First-principles data

Crystal; System; Functional; Remark; Result
the reaction Mo(NH)F4* + H* → Mo(NH)F3* + HF* on Mo/N-terminated β-Mo2N(001); -; harmonic transition-state theory on optB88-vdW//rev-vdW-DF2; "the same calculation in rev-vdW-DF2 missed its lab check on barriers; only an estimate, as no saddle converged"; "log10 of the forward rate constant in s⁻¹ (200 °C, per site at unit coverages) -7.7; log10 of the forward rate constant in s⁻¹ (300 °C, per site at unit coverages) -3.9; log10 of the forward rate constant in s⁻¹ (400 °C, per site at unit coverages) -1.2"
parallel two-layer stack with ZrSe2 (AbC) below and CdCl2 (BcA) above; sites lettered from the bottom, anions in capitals, strained to a common lattice; HSE06-D3(BJ) on r2SCAN+rVV10 geometries; "not checked against measurements; sensitive to the layer spacing, which this method didn't relax"; energy relative to AbC AbC stacking 13.78 meV per unit cell